Ca2BiVO6 [Cmc21]
functional: r2SCAN+rVV10
magnetic moment per atom: 0.00 Bohr magnetons per atom

V4Al2O9 [C2/c]
functional: r2SCAN+U
remark: the magnetic order is undecided
magnetic moment per atom: 0.00 Bohr magnetons per atom